crystal  system  functional  remark  ionisation energy (vertical) [eV]  adiabatic ionization energy (rearranged cation) [eV]  vertical electron affinity [eV]  adiabatic electron affinity (AEA) [eV]  VDE of the anion [eV]
gaseous MoCl5(NH2)  name: amidopentachloromolybdenum  r²SCAN-D4//ωB97X-D3(BJ)  not checked against measurements  9.89  9.08  3.59  4.10  4.10